Calculated properties

crystal	symmetry	system	theory	result
beta-K2CO3	C2/c	+1.5% uniaxial strain along [010], other dimensions held	r²SCAN	mean distance to the nearest neighbour 1.777 Å; shortest distance from O to its first shell of neighbours 1.298 Å; longest distance from O to its first shell of neighbours 1.299 Å
La$_2$Ru$_3$Fe$_3$Si$_4$	P2/m	-1.5% [010] uniaxial strain, lateral dimensions fixed	PBEsol	mean distance to the nearest neighbour 2.463 Å; shortest distance from La to its first shell of neighbours 3.128 Å; longest distance from La to its first shell of neighbours 3.572 Å
TiSnSe4	-	sheet, -0.75% biaxial strain in its plane	PBE	mean distance to the nearest neighbour 2.609 Å; height between the outermost atoms 3.187 Å; shortest distance from Sn to its first shell of neighbours 2.718 Å; longest distance from Sn to its first shell of neighbours 2.764 Å
HfTiGeSi3	C2	+3% shear strain between [001] and [010]	LDA	mean distance to the nearest neighbour 2.570 Å; shortest distance from Si to its first shell of neighbours 2.548 Å; longest distance from Si to its first shell of neighbours 3.347 Å
WPtSe$_4$	-	2D sheet	PBE	mean distance to the nearest neighbour 2.549 Å; height between the outermost atoms 2.890 Å; lattice constant a 3.555 Å; lattice constant b 6.547 Å; mean distance from the W site to its 6 nearest neighbours 2.557 Å
RuCoSi$_2$	P2$_1$	[010]–[100] shear strain: +3.6%	PBEsol	mean distance to the nearest neighbour 2.321 Å; shortest distance from Co to its first shell of neighbours 2.294 Å; longest distance from Co to its first shell of neighbours 2.875 Å
CaCdGe	P$\bar{6}$2m	cell parameters taken from CaCdPb	PBEsol	mean distance to the nearest neighbour 3.021 Å; mean distance from the Ge site to its 9 nearest neighbours 3.159 Å
ordered W$_{0.5}$Mo$_{0.5}$O$_2$	-	2D sheet	PBEsol	mean distance to the nearest neighbour 2.025 Å; height between the outermost atoms 2.451 Å; lattice constant a 2.808 Å; lattice constant b 4.863 Å; mean distance from the O site to its 3 nearest neighbours 2.032 Å
GeSSe	-	sheet	PBE	mean distance to the nearest neighbour 2.494 Å; height between the outermost atoms 2.913 Å; lattice constant a 3.538 Å; mean distance from the Ge site to its 6 nearest neighbours 2.509 Å
Mn$_3$O$_4$	Fdd2	-2.4% [001] uniaxial strain, lateral dimensions fixed	PBEsol	mean distance to the nearest neighbour 1.899 Å; shortest distance from Mn to its first shell of neighbours 1.881 Å; longest distance from Mn to its first shell of neighbours 1.974 Å
ordered Ge$_{0.75}$Si$_{0.25}$	Cm	[001]–[010] shear strain: +6.75%	PBE	mean distance to the nearest neighbour 2.419 Å; shortest distance from Si to its first shell of neighbours 2.369 Å; longest distance from Si to its first shell of neighbours 2.479 Å
ordered W$_{0.5}$Mo$_{0.5}$Te$_2$	-	2D sheet, ε = +6% along the shortest lattice translation, zero transverse strain	PBE	mean distance to the nearest neighbour 2.728 Å; height between the outermost atoms 3.538 Å; shortest distance from Te to its first shell of neighbours 2.728 Å; longest distance from Te to its first shell of neighbours 2.768 Å
Ga$_3$AsSb$_2$	P3m1	-	PBEsol	mean distance to the nearest neighbour 2.547 Å; lattice constant a 4.223 Å; lattice constant c 10.34 Å; mean distance from the Ga site to its 4 nearest neighbours 2.587 Å
ordered Sn$_{0.5}$Ge$_{0.5}$Te$_2$	-	2D sheet	PBE	mean distance to the nearest neighbour 2.866 Å; height between the outermost atoms 3.580 Å; lattice constant a 3.954 Å; lattice constant b 6.956 Å; mean distance from the Te site to its 3 nearest neighbours 2.898 Å
WMoS2Se2	P3m1	+2% biaxial strain in the (0001) plane, other dimensions held	PBE+D3(BJ)	mean distance to the nearest neighbour 2.462 Å; shortest distance from Mo to its first shell of neighbours 2.421 Å; longest distance from Mo to its first shell of neighbours 2.536 Å
ordered Ge$_{0.5}$Sn$_{0.5}$Se$_2$	-	2D sheet, cell parameters taken from ZrSnSe$_4$	PBEsol	mean distance to the nearest neighbour 2.620 Å; height between the outermost atoms 3.065 Å; mean distance from the Ge site to its 6 nearest neighbours 2.603 Å